The (110) surface of Ta2SnO6 (space group C2/m) (7.1 Å film) was studied in hybrid DFT (HSE06), where its avg. NN distance rNN equals 1.890 Å, its height difference between the highest and lowest nuclei in the film equals 5.638 Å and its separation of the closest pair of atoms equals 1.818 Å. Within DFT (r2SCAN), an AgCuAl4(11-20) slab (space group P3m1) (5.7 Å film) (remark: doubtful: the cells may differ in a second way, such as a distortion that only some of them made, so their differences needn't come from the stated change) is found to have an avg. NN distance rNN of 2.554 Å. Within DFT (r2SCAN), a NiAu2Zn3(110) slab (space group P4/mmm) (8.5 Å film) is found to have an avg. NN distance rNN of 2.556 Å, a height difference between the highest and lowest nuclei in the film of 6.464 Å and a separation of the closest pair of atoms of 2.387 Å. The (100) surface of MgSbSe2Br (space group C2/m) (13.0 Å film) was studied in hybrid DFT (HSE06), where its avg. NN distance rNN equals 2.608 Å, its height difference between the highest and lowest nuclei in the film equals 11.51 Å and its separation of the closest pair of atoms equals 2.510 Å. Within DFT (r2SCAN), a NbMoN(11-20) slab (space group P3m1) (6.2 Å film) is found to have an avg. NN distance rNN of 2.021 Å, a height difference between the highest and lowest nuclei in the film of 4.666 Å and a separation of the closest pair of atoms of 1.966 Å. A (100) slab of Cu2O (cuprous oxide) (space group P43212) (3.7 Å film) was studied in DFT (r2SCAN), where its avg. NN distance rNN equals 1.848 Å and its separation of the closest pair of atoms equals 1.809 Å. a Sc7Co2Se2(010) slab (space group Imm2) (6.9 Å film) was studied in DFT (r2SCAN), where its avg. NN distance rNN equals 2.532 Å, its height difference between the highest and lowest nuclei in the film equals 5.416 Å and its separation of the closest pair of atoms equals 2.383 Å. an ordered Sb2Se1.5Te1.5(100) slab (space group Immm) (8.5 Å film) was studied in DFT (r2SCAN), where its avg. NN distance rNN equals 2.788 Å, its height difference between the highest and lowest nuclei in the film equals 7.250 Å and its separation of the closest pair of atoms equals 2.615 Å. A (110) slab of BaPo (barium polonide) (space group Fm-3m) (5.0 Å film) was studied in hybrid DFT (HSE06), where its avg. NN distance rNN equals 3.392 Å, its height difference between the highest and lowest nuclei in the film equals 2.615 Å and its separation of the closest pair of atoms equals 3.392 Å. a Ni2Al5(001) slab (space group C2/c) (13.2 Å film) was studied in DFT (PBEsol), where its avg. NN distance rNN equals 2.391 Å, its height difference between the highest and lowest nuclei in the film equals 11.87 Å and its separation of the closest pair of atoms equals 2.273 Å. Within DFT (r2SCAN), the (010) surface of InAuNiSn (space group C2/m) (6.2 Å film) is found to have an avg. NN distance rNN of 2.579 Å, a height difference between the highest and lowest nuclei in the film of 4.220 Å and a separation of the closest pair of atoms of 2.520 Å. Within DFT (r2SCAN), a TiTaAlN(11-20) slab (space group P-6m2) (4.5 Å film) is found to have an avg. NN distance rNN of 2.195 Å, a height difference between the highest and lowest nuclei in the film of 2.977 Å and a separation of the closest pair of atoms of 1.940 Å. A (10-10) film of TiCoGe (about 10 Å thick (on the ordered crystal's own axes), with Mo for the outermost Co) was studied in DFT (PBEsol), where its avg. NN distance rNN equals 2.417 Å, its height difference Δz between the highest and lowest atoms equals 9.374 Å and its nearest-neighbor distance between a substituted site and the rest of the film equals 2.437 Å. Within DFT (r2SCAN), a HfNbN2(010) slab (space group Pbcm) (10.5 Å film) is found to have an avg. NN distance rNN of 2.171 Å, a height difference between the highest and lowest nuclei in the film of 9.352 Å and a separation of the closest pair of atoms of 2.106 Å. a Fr3Bi(110) slab (space group Fm-3m) (13.3 Å film) was studied in DFT (r2SCAN), where its avg. NN distance rNN equals 4.087 Å, its height difference between the highest and lowest nuclei in the film equals 11.44 Å and its separation of the closest pair of atoms equals 4.041 Å. Within DFT (r2SCAN), a Sc2RuCo(110) slab (space group Fm-3m) (8.8 Å film) is found to have an avg. NN distance rNN of 2.644 Å, a height difference between the highest and lowest nuclei in the film of 6.672 Å and a separation of the closest pair of atoms of 2.582 Å. The (111) surface of Ir6Al2B (space group Fm-3m) (13.6 Å film) was studied in DFT (r2SCAN), where its avg. NN distance rNN equals 2.188 Å, its height difference between the highest and lowest nuclei in the film equals 11.24 Å and its separation of the closest pair of atoms equals 2.005 Å. a Mn6Rh5Pd(010) slab (space group Cmmm) (6.4 Å film) was studied in DFT (PBEsol), where its avg. NN distance rNN equals 2.543 Å, its height difference between the highest and lowest nuclei in the film equals 4.393 Å and its separation of the closest pair of atoms equals 2.474 Å. a GdCd2(11-20) slab (space group P6/mmm) (4.9 Å film) was studied in DFT (PBEsol), where its avg. NN distance rNN equals 3.071 Å, its height difference between the highest and lowest nuclei in the film equals 2.852 Å and its separation of the closest pair of atoms equals 3.012 Å. The (001) surface of Hf2TiC2 (space group C2/m) (17.6 Å film) was studied in DFT (r2SCAN), where its avg. NN distance rNN equals 2.129 Å, its height difference between the highest and lowest nuclei in the film equals 16.31 Å and its separation of the closest pair of atoms equals 1.932 Å. The (11-20) surface of AlGeP (space group P3m1) (3.9 Å film) was studied in DFT (r2SCAN), where its avg. NN distance rNN equals 2.310 Å, its height difference between the highest and lowest nuclei in the film equals 2.665 Å and its separation of the closest pair of atoms equals 2.289 Å. The (110) surface of Pb4SnS5 (space group C2/m) (7.8 Å film) was studied in hybrid DFT (HSE06), where its avg. NN distance rNN equals 2.656 Å, its height difference between the highest and lowest nuclei in the film equals 6.877 Å and its separation of the closest pair of atoms equals 2.524 Å. A (0001) film of La2Pd6P (about 11 Å thick (on the ordered crystal's own axes), with Ni for the outermost Pd) was studied in DFT (PBEsol), where its avg. NN distance rNN equals 2.386 Å, its height difference Δz between the highest and lowest atoms equals 7.902 Å and its nearest-neighbor distance between a substituted site and the rest of the film equals 2.139 Å. The (010) surface of ScHfGe4 (space group Amm2) (11.4 Å film) was studied in DFT (r2SCAN), where its avg. NN distance rNN equals 2.627 Å, its height difference between the highest and lowest nuclei in the film equals 9.883 Å and its separation of the closest pair of atoms equals 2.436 Å.